Within r²SCAN with HSE06 band edges, Pd at an interstitial site (Pd_i) in ordered Mg0.5Zn0.5O (Pmc21, no. 26) (ordered phase of the alloy) (remark: a lower state may be missing; less sure for a partly filled d or f shell; the host's gap may be too narrow) is found to have a (+/0) donor level above the valence band of 2.02 eV and a (+/0) donor level below the conduction band of 1.85 eV.
The band of the O-H stretch of hydrogen-bonded OH bonded to Hf (one mode per cell) at the reacting site before the step O-Hf(C5H5)(OH)2* + H2O → O-Hf(OH)3* + CpH (earlier: HfCp(NMe2)3 binds at O-H and loses NMe2 as HNMe2, then H2O replaces the grafted group's NMe2 with OH, releasing HNMe2 (twice)) on (101) surface of α-cristobalite SiO2 with 4.9 Q³ silanols/nm² (cell area 1.6 nm²) was studied in r²SCAN+rVV10, where its average length of the bonds undergoing the stretching vibration equals 0.968 Å, its bond-projected interatomic force constant in Cartesian coordinates equals 46.4 eV/Å² and its hydrogen-to-oxygen distance in the hydrogen bond equals 2.01 Å.
Within r²SCAN on HSE06 geometries, C on O's site next to a vacancy of O in HfO2 (Pca21) (charge +3, spin 1/2, on the O site with 3 Hf at a mean 2.10 Å and the O site with 4 Hf at a mean 2.18 Å, about C1 symmetry) (remark: the electron may be partly the host's own) is found to have a total spin population on the C atoms of 0.65 electrons, a total spin population on the Hf atoms of 0.11 electrons and a total spin population on the O atoms of 0.23 electrons.
the gas-phase reaction Pt(Me-amd)2 + H2O → Pt(OH)(Me-amd) + HMe-amd (Me-amd: N,N'-dimethylacetamidinato) was studied in transition-state theory on r²SCAN-D4//PBE0-D3(BJ) (remark: not checked against measurements; the saddle lies below the separated products; the barrier from the reactants' complex may be much higher), where its log10 k_eff (s⁻¹) per molecule at 100 Pa co-reactant pressure and 400 °C equals -2.1.
Within HSE06, the complex formed by a substitutional B dopant and a substitutional O dopant (B_C–O_C) in diamond (carbon) (charge -2, spin 1/2, about C1 symmetry, nucleus: C with 3 C at 1.47 to 1.49 Å, with the most spin) is found to have a smallest-magnitude principal component of the carbon-13 HFC tensor of 119 MHz, a principal ¹³C hyperfine coupling constant of intermediate magnitude of 119 MHz, a largest-magnitude principal value of the ¹³C hyperfine tensor of 324 MHz and a core spin-polarisation contribution to the ¹³C Fermi contact term of -81.2 MHz.
Within r2SCAN, B sitting interstitially at the (211) twin boundary in MoSi2 (C11b structure) (best interstitial site found, one segregated atom per 0.85 nm² of boundary plane) (remark: not checked against measurements) is found to have a segregation energy referenced to an interstitial site in bulk MoSi2 (negative values favor segregation) of -1.21 eV.
The Nb–vacancy pair (Nb_Ag–V_Ag) in elemental silver (Ag) (in the most stable geometry along its diffusion pathway) was studied in PBEsol (remark: a rival form or path lies close; this method missed its lab check), where its lowest principal value of the force dipole tensor (positive when it dilates the crystal) equals -3.1 eV, its middle principal value of the elastic dipole tensor Pij (positive = expands the crystal) equals -3.1 eV and its largest principal value of the elastic dipole tensor (positive for lattice expansion) equals -2.9 eV.
the dissociation of adsorbed Al(CH3CH(CH2)CH3)3 into Al(CH3CH(CH2)CH3)2* plus CH3CH(CH2)CH3* on mixed Al/Sc-terminated Al3Sc(111) preloaded with 3.4 N(CH3)2 per square nanometre (surface cell area 2.03 nm²) was studied in RPBE//rev-vdW-DF2 (remark: the layer rearranges into a higher form than its reference, and a lower one may exist; the barrier may be far too high, as the top wasn't joined to the reactant; getting through the layer probably has a higher barrier; no saddle, as the path falls straight to the products; the reactant is unbound in this method, so this means little), where its proposed-path barrier height above the adsorbed initial state equals 3.00 eV.
Within r²SCAN on HSE06 geometries, the complex formed by a Sc dopant on a Hf site and a W dopant on a Hf site (Sc_Hf–W_Hf) in ordered Hf0.5Zr0.5O2 (Pc, no. 7) (polar orthorhombic phase, Hf and Zr in alternate (001) planes, charge 0, spin 1/2, about C1 symmetry, nucleus: Zr with 7 O at 2.03 to 2.27 Å, 3.41 Å from the atom with the most spin) (remark: hardly checked against measurements for such a metal; the isotropic part is numerically unsure by about 3 MHz; the isotropic part lacks core polarization; in a test radical the isotropic part was over 25% off the all-electron value) is found to have a ⁹¹Zr isotropic hyperfine coupling constant of -5.49 MHz.
Within optB86b-vdW on r²SCAN geometries, dissolved Nb in Ni2Al3 (P-3m1) (rich limits set by the pure elements or spontaneous vacancies, ignoring other compounds) (remark: the same calculation in r2SCAN missed its lab check; this route is in doubt) is found to have a Ni-rich equilibrium activation enthalpy of diffusion via V_Al, with its most stable site as the zero of energy of 2.34 eV and an Al-rich equilibrium activation enthalpy of diffusion via V_Al, with its most stable site as the zero of energy of 3.37 eV.
Within rev-vdW-DF2, the reaction SiClF3* → SiClF2* + F* on Si-terminated Mo5Si3(110) (remark: this method missed its lab check; DFT didn't follow the whole path) is found to have an activation barrier relative to the adsorbed reactant of 0.79 eV and a saddle-point energy with respect to the gaseous reactant of 0.52 eV.
The reaction Zn* + 2 F* + THF(g) → Zn vacancy + ZnF2(THF)(g) at a top Zn atom (originally bonded to 5 F) on (110) ZnF2 (1.65 nm² surface cell) was studied in HSE06-D3(BJ)//r²SCAN+rVV10 (remark: not checked against measurements), where its overall ΔE per removed atom equals 2.79 eV.
Within rev-vdW-DF2, the reaction Rh(CH2CHCH2)3(g) + 9/4 chd(g) → Rh(s) + 15/4 C6H6(g) + 21/4 H2(g) (chd: 1,3-cyclohexadiene) (remark: this method missed its lab check, putting depositions too far uphill) is found to have an electronic reaction energy ΔEr of -1.32 eV, a reaction free energy at 200 °C with each gas at 1 bar of -5.50 eV, a reaction free energy at 300 °C with each gas at 1 bar of -6.16 eV and a reaction free energy at 400 °C with each gas at 1 bar of -6.84 eV.
Within rev-vdW-DF2//r²SCAN+rVV10, the removal of one surface atom as NH3(g) on β-Si3N4(10-10) terminated with 4.5 NH2 and 4.5 NH per nm², at an adsorbed HCl coverage of 3.0 per nm² (1.32 nm² surface cell) (remark: not checked against measurements; an upper bound) is found to have a ΔE_removal at the most favorable site found, with any ligands drawn from the surface of 1.29 eV.
The Sn impurity on the (111) surface of cobalt metal (Co) (Fm-3m, no. 225) (unreconstructed stepped (332) surface, 11.3 Å wide terraces, close-packed B steps with triangular microfacets, one step-edge Co replaced by Sn every 7.3 Å along the edge) was studied in r²SCAN+rVV10 on rescaled PBEsol geometries, where its Sn site moment, m(Sn) equals 0.1 Bohr magnetons.
Within r²SCAN-D4//ωB97X-D3(BJ), the reactant complex of the gas-phase oxidative addition Rh(Me-amd)(CO) + SiH2Cl2 → RhH(Me-amd)(SiHCl2)(CO) (singlet; Me-amd: N,N'-dimethylacetamidinate) (remark: not checked against measurements) is found to have an enthalpy change from the free reactants at 298 K of -106.6 kJ mol⁻¹.
an antiparallel bilayer of CaCl2 in the CdI2 structure undergoing interlayer sliding from AbC AcB to AbC BaC stacking (registry given bottom first, anions in caps) was studied in r²SCAN+rVV10 (remark: not checked against measurements), where its Δ(V_vac,top − V_vac,bottom) equals 140.8 mV, its switchable 2D sheet polarization (half the size of the change in dipole per area normal to the plane) equals 0.623 pC/m, its Eb equals 9.57 meV/Å², its sliding energy barrier equals 16.90 meV per unit cell, its area-normalised energy barrier to interlayer sliding equals 1.176 meV/Å² and its max. interlayer shear stress equals 258 MPa.
Within HSE06, the complex formed by a F dopant on a N site and an In dopant on a Ga site (F_N–In_Ga) in gallium(III) nitride (GaN) (lowest-energy structure taken separately for each charge) (remark: not checked against measurements) is found to have a lowest principal value of the elastic dipole tensor for q = +2, EF = E_VBM (positive = expansive) of 12.8 eV, an intermediate principal value of the elastic dipole tensor (positive = expansive) for charge state +2, Fermi level at the VBM of 17.2 eV and a maximum eigenvalue of the elastic dipole tensor Pij for q = +2 and EF = E_VBM (positive = expansive) of 19.3 eV.
the dissociation of adsorbed CH3CH(CH3)OH into adsorbed CH3CH(CH2)OH and H on N(CH3)2-precovered Mo(110) (4.5 N(CH3)2 per nm²) (surface cell area 1.12 nm²) was studied in RPBE//rev-vdW-DF2 (remark: the layer rearranges into a higher form than its reference, and a lower one may exist; it binds differently on the clean surface), where its change in apparent activation energy relative to the clean surface, both measured from the gas phase equals 1.68 eV.
a single Ni adatom on Cu(110) was studied in transition-state theory on r²SCAN+rVV10 (remark: this method missed its lab check on barriers; the prefactor is assumed, and may be tenfold off), where its Γex per path for adatom exchange with a surface atom at 25 °C equals 4.2e+06 s⁻¹, its Γex per path for adatom exchange with a surface atom at 100 °C equals 6.2e+07 s⁻¹, its Γex per path for adatom exchange with a surface atom at 250 °C equals 1.3e+09 s⁻¹ and its Γex per path for adatom exchange with a surface atom at 400 °C equals 7.3e+09 s⁻¹.
Within RPBE//rev-vdW-DF2, SiH2I2 adsorbed on Ni/Si-terminated NiSi(111) precovered with 1.9 dmap per nm² (1.54 nm² cell, dmap: 1-dimethylamino-2-propoxide) (remark: the same calculation in rev-vdW-DF2 missed its lab check on clean surfaces; the layer has a lower arrangement that the search missed) is found to have a ΔE_ads (negative for stable adsorption) of 0.16 eV.
An O atom (neighbours In at 2.10 Å (which has 5 O), In at 2.11 Å (6 O), In at 2.11 Å (5 O); 3.02 Å from the defect) at an O vacancy holding one H (charge -1; as H on metal; the missing O was bonded to 2 In and 1 Ga; nearest metals In at 1.9 Å, In at 2.1 Å, Ga at 2.4 Å, Ga at 3.3 Å and Ga at 3.4 Å) in non-crystalline In–Ga–Zn oxide with [In]:[Ga]:[Zn] = 3:2:1 was studied in LAK ΔSCF on r²SCAN geometries (remark: not checked against measurements; a learned potential made the glass; it may ionize in a larger cell; metals trap two of the electrons, and in HSE06 such forms are almost never as stable as charge +1; without the cell's charged background, about 0.2 eV higher per unit of positive charge), where its ΔEB(O 1s) with respect to the pristine-film O average equals -1.06 eV.
anatase TiO2 with 2 Er for Ti and 1 O vacancy in 8 formula units (lowest arrangement found, stress-free, space group P1) was studied in PBEsol (remark: not checked against measurements; the anatase cell is probably only metastable), where its mean bond distance around Er equals 2.237 Å, its min. Er bond length equals 2.126 Å, its effective CN of Er atoms equals 6.4, its largest erbium shift from the ideal position equals 0.62 Å, its mean bond distance around Ti equals 1.894 Å and its min. Ti bond length equals 1.731 Å.
Ca on Al's site next to Hf on Al's site in wurtzite AlN (P63mc) (charge -1, spin 1/2, about C1 symmetry, nucleus: Al with 4 N at 1.89 to 1.92 Å, 2.99 Å from the atom with the most spin) was studied in DD-PBE0 on HSE06 geometries (remark: the isotropic part lacks core polarization), where its ²⁷Al Fermi contact coupling A_iso equals 14.7 MHz and its ²⁷Al dipolar hyperfine coupling b (A∥ = a_iso + 2b) equals 7.18 MHz.
Within HSE06 on r²SCAN geometries, a Ga atom (bonded to 4 O; 2.43 Å from the defect) at interstitial H (charge +1; as a hydroxyl; nearest metals Ga at 2.4 Å, Ga at 2.5 Å, Ga at 2.9 Å, Ga at 3.0 Å and Ga at 3.0 Å) in amorphous Ga-Zn mixed oxide with a molar Ga-to-Zn ratio of 5:1 (remark: such values missed their lab check; a learned potential made the glass) is found to have a ⁷¹Ga quadrupolar coupling constant C_Q of -13.4 MHz.
Within r2SCAN, Al diffusing interstitially in bixbyite scandium(III) oxide (path: the lowest for long-range travel, charge +3) (remark: a rival form or path lies close; not checked against measurements) is found to have an energy barrier to migration with the cell volume changed hydrostatically by -1.5% of 1.654 eV, an energy barrier to migration with the cell volume changed hydrostatically by +1.5% of 1.730 eV, an Em at -2% biaxial (001) in-plane strain, most favourable orientation of 1.583 eV, an Em at +2% biaxial (001) in-plane strain, most favourable orientation of 1.634 eV, an Em under [110] uniaxial stress at -1% strain (most favourable orientation) of 1.625 eV and an Em under [110] uniaxial stress at +1% strain (most favourable orientation) of 1.660 eV.
Within DD-PBE0 on HSE06 geometries, N on O's site next to a vacancy of O in ZrSiO4 (I41/amd) (charge 0, spin 1/2, about Cs symmetry, nucleus: Si with 2 O at 1.63 Å and 1 N at 1.64 Å, with the most spin) (remark: this charge is never the stable one) is found to have a spin-up minus spin-down electron count in the atom's Voronoi cell of 0.452 electrons.
The complex formed by a C dopant on an Al site and a Si dopant on an Al site (C_Al–Si_Al) in α-aluminium oxide (lowest-energy structure taken separately for each charge) was studied in r2SCAN (remark: not checked against measurements), where its relaxation volume ΔV_rel of the +2 charge state, Fermi energy at the valence band edge equals -1.1 Å³, its relaxation volume for q = +2, EF at the CBM equals 14.8 Å³, its dΔE_f/dε for (001) in-plane biaxial strain (positive in tension), q = +2, εF = 0 at the VBM equals 328 meV/% and its strain sensitivity of the charged-state formation energy at the VBM, q = +2, uniaxial tensile stress along [100], signed per unit tensile strain equals 116 meV/%.
a short-circuited Ru(0001)/ZrO2(111)/Ru(0001) capacitor with a polar Pca2_1 film (6 cation planes thick, hcp Ru strained to fit the film, abrupt single-domain model, polarization counted from cubic fluorite, polarized from bottom to top, with one O vacancy just under cation plane 2 from the bottom (by its place in the cubic fluorite), on a site that is threefold in the bulk, one per 46 Å², neutral cell) was studied in r²SCAN+rVV10 (remark: not checked against measurements; includes a local reversal of the film's polarization; the defect may be spread over several sites; includes a slide or shear of the stack), where its uncorrected vacancy formation energy referenced to O2 at 0 K equals 5.02 eV.
Within HSE06-D3(BJ)//r²SCAN+rVV10, the etch step (*Ge)2(*GeBr)GeBr + Br2(g) → (*Ge)(*GeBr)GeBr2 + *GeBr (Br2 breaking the Ge-Ge back bond) on dimerized Ge(100)-(2×1) with one terminal Ge-Br bond per dimer atom (1.28 nm² surface cell) (remark: not checked against measurements) is found to have an initial-state adsorption energy Ead (negative for binding) of -0.27 eV and an energy of the product state with respect to the non-interacting reactants of -0.54 eV.
Within r²SCAN+rVV10, a CuInP2S6-type monolayer of CuInP2Se6 (at -2% biaxial strain, uniform polarization reversal at fixed lattice) (remark: not checked against measurements) is found to have a barrier to ferroelectric switching of 59.25 meV per 10-atom cell.
Within LDA, wurtzite-type GaN with calcium substituted on 16.7% and hafnium on 16.7% of the cation sites ((0001) film, 0% biaxial strain, one Ga32Ca8Hf8N48 SQS) (remark: not checked against measurements) is found to have a c of 5.237 Å.